First-principles data

GeWS2Te2 (P3m1); rev-vdW-DF2; enthalpy of formation: -0.2 eV per atom
rhombohedral MgSnCSe (R3m), -1.6% uniaxial strain along [11-20]; MACE-MPA-0 (machine-learned potential); min. optical phonon freq. at Γ (imag. as negative): 89.35 1/cm
orthorhombic ordered Ga$_{0.5}$Al$_{0.5}$Bi (Pmc2$_1$); MACE-MPA-0 (machine-learned potential); min. optical phonon freq. at Γ (imag. as negative): 37.98 1/cm
Na2MnGeS4 (I-42m), -3.6% biaxial strain in the (110) plane, other dimensions held; DFT (LDA); total magnetic moment per atom: 0.0 μ_B/atom
rhombohedral InBN$_2$ (R3m), at 5 GPa; DFT-PBEsol; unit-cell parameter a: 3.008 angstrom; cell parameter along the c axis: 15.44 angstrom; D$_{calc}$: 6.323 g/cm3; average distance from each atom to its closest neighbor: 1.688 angstrom; minimum distance from N to its nearest neighbors: 1.446 angstrom; longest N bond length in the first coordination shell: 1.811 angstrom
KYIn2As2 (Pmm2), at 3 GPa; PET-OMat-S (machine-learned potential); volume per atom: 27 Å3/atom
AgCuAl2 (P-6m2), -1.5% biaxial strain in the (0001) plane, other dimensions held; DFT-PBEsol; min. optical phonon freq. at Γ (imag. as negative): 75.70 1/cm
trigonal TiNb$_2$N$_3$ (P$\bar{3}$m1); SevenNet-l3i5 (machine-learned potential); Hill shear modulus: 87.31 GPa; Young's modulus (Voigt–Reuss–Hill average): 236.8 GPa; elastic stiffness c11: 369.8 GPa; elastic stiffness c12: 187.2 GPa; elastic stiffness c13: 240.8 GPa; elastic stiffness c33: 406.1 GPa